Computed values

ZnO, pair made of a missing Zn atom and Mg incorporated on the Zn sublattice, charge 0, spin 1, about C1 symmetry, nucleus: Zn with 4 O at 1.94 to 2.01 Å, 2.01 Å from the atom with the most spin
functional: PBEsol on HSE06 geometries
remark: the isotropic part lacks core polarization
isotropic hyperfine coupling constant of ⁶⁷Zn: -7.27 MHz
⁶⁷Zn dipolar hyperfine coupling T (A∥ = a_iso + 2T): -1.00 MHz

InGaZnO₄ (P2/m, No. 10), P incorporated on the O sublattice, Ga and Zn ordered in rows, charge 0, spin 1/2, on the O site with 2 Ga and 2 Zn at a mean 2.03 Å, about Cs symmetry, nucleus: Zn with 4 O at 1.92 to 2.04 Å and 1 P at 2.42 Å, 2.42 Å from the atom with the most spin
functional: DD-PBE0 on HSE06 geometries
remark: this charge is never the stable one; the isotropic part lacks core polarization
isotropic hyperfine coupling constant of ⁶⁷Zn: 18.9 MHz
⁶⁷Zn dipolar hyperfine coupling T (A∥ = a_iso + 2T): 7.66 MHz